tetragonal Ta2AuZn in P4mm / DFT (r2SCAN) / reflectance at 450 nm: 52 % / reflectance at 550 nm: 56 % / reflectance at 633 nm: 61 % / reflectance at 650 nm: 60 %
tetragonal Y2Ni4ZnGe3 in P-4m2 / DFT (r2SCAN) / reflectance at 450 nm: 43 % / reflectance at 550 nm: 50 % / reflectance at 633 nm: 54 % / reflectance at 650 nm: 54 %